First-principles data

optB88-vdW predicts that L10 NiCu (ε_[110] = +1%, uniaxial) has a Fermi-surface average of v_F of 2.767 10⁵ m/s, a strain energy of 0.361 meV/atom and a stress along the uniaxial loading direction (positive for tension) of 0.872 GPa.
PBE predicts that GeTiO3 (P4mm, #99) has a theoretical density of 4.219 g/cm³, a ⟨d_NN⟩ of 1.918 Å, a unit cell dimension a of 3.754 Å, a cell length c of 4.705 Å and an average distance from the Ge site to its 4 nearest neighbors of 2.210 Å.
HSE06@PBE predicts that a free-standing 2D crystal of HfZr3Se6S2 has a theoretical band-gap energy of 1.26 eV.
MACE-MPA-0 (machine-learned potential) predicts that BaTiS3 (P3m1, #156) has a formation energy of -1.28 eV per atom.
PBEsol gives CuAu-I AlInAs2 (ε_[110] = +0.8%, uniaxial) (remark: without LO-TO splitting) a top zone-centre optical mode of 343 1/cm.
PBEsol gives CLYC (Cs2LiYCl6) a lowest zone-centre optic mode frequency (negative when imaginary) of 42.43 1/cm and a mean electronic dielectric constant ε_∞ of 3.073.
Experimentally, PbTe (Fm-3m) has a bulk modulus of 41.1 GPa (303 K). PBEsol predicts that PbTe (Fm-3m, #225) has a compression modulus of 46 GPa.
r2SCAN gives SnGeS2Se2 (P3m1, #156) a theoretical band-gap energy of 0.34 eV.